{"formula": "In3Y", "sg": "C2/m, no. 12", "case": "neutral yttrium-site vacancy (site 2 of 2), 36-atom host supercell, In-rich regime", "xc": "HSE", "remark": "doubtful: it includes the strain energy of another functional's geometry", "formation enthalpy [eV]": 0.27}
{"formula": "Zr2Hf6N", "sg": "Fm-3m, no. 225", "case": "neutral hafnium-site vacancy, 36-atom simulation cell, with respect to the elemental phases", "xc": "HSE", "remark": "doubtful: it includes the strain energy of another functional's geometry", "formation enthalpy [eV]": 2.80}
{"formula": "AuKRbP", "sg": "Amm2, no. 38", "case": "neutral gold-site vacancy, 32-atom simulation cell, with respect to the elemental phases", "xc": "MACE-MPA-0 (machine-learned potential)", "remark": "doubtful: it relaxed to a cell whose proportions differ from the given one's by over 8%", "formation enthalpy [eV]": 1.66}
{"formula": "Cd2OS", "sg": "Pnma, no. 62", "case": "neutral cadmium-site vacancy (4-fold site), 32-atom simulation cell, with respect to the elemental phases", "xc": "MACE-MPA-0 (machine-learned potential)", "formation enthalpy [eV]": 3.26}